Computed values

NbWCr2N2 (P4/nmm, No. 129) / DFT (r2SCAN) / density of states within about 0.4 eV of the Fermi level: 0.382 states/eV per atom
CrTiCN (Cm) / DFT (LDA) / density of states within about 0.4 eV of the Fermi level: 0.538 states/eV per atom / largest spin moment on one atom: 1.415 μB
PbAs2Sb2O9 (I4/mmm, No. 139) / r2SCAN+rVV10 (remark: doubtful) / density of states within about 0.4 eV of the Fermi level: 0.088 states/eV per atom
CrRuCuGa (P4mm, No. 99), external pressure of 12 GPa / DFT (r2SCAN) / density of states within about 0.4 eV of the Fermi level: 0.581 states/eV per atom / largest spin moment on one atom: 3.452 μB
YTaSe4 (Cmc21), at 1.5 GPa / DFT (PBE) / density of states within about 0.4 eV of the Fermi level: 0.267 states/eV per atom
TaNb3Se8 (C2/m), at 5 GPa / DFT (LDA) / density of states within about 0.4 eV of the Fermi level: 0.668 states/eV per atom
Cu4SnSiO8 (P2/m, No. 10), ε_biax = -3% in the (001) plane / DFT (LDA) (remark: doubtful: the average over energy may be far from the value at the Fermi level itself, and can even change the other way) / density of states within about 0.4 eV of the Fermi level: 0.554 states/eV per atom
TaC (P3m1, No. 156), external pressure of 8 GPa / DFT (r2SCAN) / density of states within about 0.4 eV of the Fermi level: 0.365 states/eV per atom
Ta4W4SiCN4 (C222, No. 21) / DFT (r2SCAN) / density of states within about 0.4 eV of the Fermi level: 0.401 states/eV per atom
TiV2NbO8 (Cmm2, No. 35) / DFT (PBE) / density of states within about 0.4 eV of the Fermi level: 0.360 states/eV per atom / spin polarisation near the Fermi level: 90.94 % / largest spin moment on one atom: 1.391 μB
CuNi4GaSe8 (F-43m, No. 216), ε_biax = +1.5% in the (110) plane, all other strains zero / DFT (r2SCAN) / density of states within about 0.4 eV of the Fermi level: 0.583 states/eV per atom
Sn7Ge3Si6 (Pm, No. 6) / r2SCAN+SOC / density of states within about 0.4 eV of the Fermi level: 0.130 states/eV per atom
Fe2PtPd (I4/mmm, No. 139) / DFT (PBE) / density of states within about 0.4 eV of the Fermi level: 0.767 states/eV per atom / spin polarisation near the Fermi level: -52.31 % / largest spin moment on one atom: 2.968 μB / energy relative to the Pmmm order: 0.754 meV/atom
Fe2Mo (P6_3/mmc, No. 194) / DFT (PBE) (remark: doubtful) / density of states within about 0.4 eV of the Fermi level: 1.203 states/eV per atom / largest spin moment on one atom: 1.038 μB
Nb5Ge3 (I4/mcm, No. 140), ε_biax = -4.5% in the (110) plane / DFT (LDA) / density of states within about 0.4 eV of the Fermi level: 0.454 states/eV per atom
Ti2Pt2SSe7 (P3m1) / DFT (LDA) / density of states within about 0.4 eV of the Fermi level: 0.322 states/eV per atom
ZrNb5N6 (Cmmm, No. 65), external pressure of 3 GPa / optB88-vdW / density of states within about 0.4 eV of the Fermi level: 0.445 states/eV per atom
NbTe2 (Pa-3, No. 205), using the ReTe2 cell parameters / AM05 / density of states within about 0.4 eV of the Fermi level: 1.172 states/eV per atom
Ta3RuC2 (P6_3/mmc, No. 194) / revTPSS / density of states within about 0.4 eV of the Fermi level: 0.512 states/eV per atom
Fe3Pt2Pd3Cu4 (P2/m, No. 10) / DFT (PBEsol) (remark: not the ground state) / density of states within about 0.4 eV of the Fermi level: 0.857 states/eV per atom / spin polarisation near the Fermi level: -59.77 % / largest spin moment on one atom: 3.091 μB
Pd2Ni2GeSi (P-6), +5.4% shear strain between [0001] and [1-100] / DFT (PBE) / density of states within about 0.4 eV of the Fermi level: 0.294 states/eV per atom / energy relative to the unstrained cell: 10.69 meV/atom / shear stress: 4.770 GPa
Fe2IrPd (P4/mmm, No. 123), ε_biax = +1.6% in the (001) plane / RPBE (remark: doubtful: the average over energy may be far from the value at the Fermi level itself, and can even change the other way) / density of states within about 0.4 eV of the Fermi level: 0.751 states/eV per atom
WVS4 (P-3m1, No. 164), ε_biax = +1% in the (0001) plane / PBE+D3(BJ) / density of states within about 0.4 eV of the Fermi level: 0.273 states/eV per atom / spin polarisation near the Fermi level: -21.39 % / largest spin moment on one atom: 0.735 μB / energy relative to the unstrained cell: 2.562 meV/atom / mean in-plane stress, positive in tension: 2.584 GPa
Ge3Bi2Te6 (R3m, No. 160) / DFT (LDA) / density of states within about 0.4 eV of the Fermi level: 0.258 states/eV per atom
Sn5MgSe6 (P4mm, No. 99) / rev-vdW-DF2 / density of states within about 0.4 eV of the Fermi level: 0.234 states/eV per atom
InB5P6 (Cm, No. 8) / PBE+SOC / density of states within about 0.4 eV of the Fermi level: 0.098 states/eV per atom
Y3Pd4 (R-3, No. 148), +4.5% [0001] uniaxial strain, lateral dimensions fixed / DFT (LDA) / density of states within about 0.4 eV of the Fermi level: 0.521 states/eV per atom / energy relative to the unstrained cell: 19.93 meV/atom / uniaxial stress, positive in tension: 6.796 GPa
Mn5Si3 (P6_3/mcm, No. 193), ε_biax = +3% in the (0001) plane, all other strains zero / DFT (r2SCAN) / density of states within about 0.4 eV of the Fermi level: 1.000 states/eV per atom / energy relative to the unstrained cell: 35.20 meV/atom / mean in-plane stress, positive in tension: 16.34 GPa
Ti3WCo8 (R3m, No. 160) / MS2 / density of states within about 0.4 eV of the Fermi level: 0.955 states/eV per atom / spin polarisation near the Fermi level: 1.98 % / largest spin moment on one atom: 1.089 μB
Ti2TaCo3 (Cm, No. 8) / rev-vdW-DF2 / density of states within about 0.4 eV of the Fermi level: 1.003 states/eV per atom
HfZr2Nb2O10 (R-3m) / DFT (PBE) (remark: doubtful) / density of states within about 0.4 eV of the Fermi level: 0.519 states/eV per atom
AgRu (P-6m2, No. 187) / DFT (PBEsol) / density of states within about 0.4 eV of the Fermi level: 1.322 states/eV per atom